Calculated properties

crystal, space group, case, functional, remark, result
Ba₂CuO₃, "Immm, No. 71", "Y atom occupying a Ba lattice site, dopant: Y, 10%", DFT-LDA, -, electronic density of states near the Fermi level (within about 0.4 eV) 0.179 states/eV per atom
MnPtGe, "P-6m2, No. 187", "(11-20) slab, 4.2 Å thick film", r2SCAN meta-GGA, -, surface formation energy 1.24 J m⁻²
V3Mo2Rh, P4/mmm, "(110) surface, 8.6 Å film", r2SCAN+SOC, doubtful: it includes the strain energy of another functional's geometry, surface formation energy 2.72 J m⁻²
MgCu₃Zn₉, "P-1, No. 2", "neutral Zn monovacancy (12-fold site), 26 atoms per supercell", r2SCAN meta-GGA, -, average outward displacement of the defect's nearest neighbors -0.061 angstrom; maximum host-atom displacement Δr_max 0.223 angstrom
SrLa2Cu6, -, "(10-10) film, about 13 Å thick ({11-20} on the underlying hexagonal axes), with Ag for the outermost Cu", HSE06 hybrid DFT, -, E_vac − EF 3.47 eV
Ti₂Co₄Al₃, "P-3m1, No. 164", "neutral Co monovacancy (14-fold site), 36-atom cell, chemical potentials of the pure elements", SevenNet-0 (machine-learned potential), -, formation enthalpy 1.11 eV
BeHgS₂, "P-4m2, No. 115", "Al atom occupying a Be lattice site, 1 in every 8 substituted", HSE06 hybrid DFT, doubtful: it includes the strain energy of another functional's geometry, ΔE_sub 0.94 eV
MgCd₂ZnSe₄, "P3m1, No. 156", "Bi atom occupying a Se lattice site (next to 3 Mg and 1 Zn), 1 in every 16 substituted", HLE17, doubtful, net spin magnetisation per cell 1.013 μB
Ca2Cr2O5, Cm, -, HSE06 hybrid DFT, not the ground state, theoretical largest energy gap near the Fermi level 2.000 eV; theoretical highest occupied to lowest unoccupied eigenvalue gap 2.000 eV; maximum local spin moment 2.548 μB
Ag₂TeI₄, "I4/m, No. 87", "(100) slab, 12.0 Å thick film", DFT-LDA, -, electron affinity (EA) 5.30 eV
In7GaPAs7, P1, "neutral As vacancy (site 2 of 7), 32-atom cell", r2SCAN meta-GGA, -, average outward displacement of the defect's nearest neighbors -0.090 angstrom; maximum host-atom displacement Δr_max 0.485 angstrom
Ti₅Ta₂Nb, "Fmm2, No. 42", "neutral Ti monovacancy (site 1 of 3), 32 atoms per supercell", r2SCAN meta-GGA, -, average outward displacement of the defect's nearest neighbors -0.066 angstrom; maximum host-atom displacement Δr_max 0.196 angstrom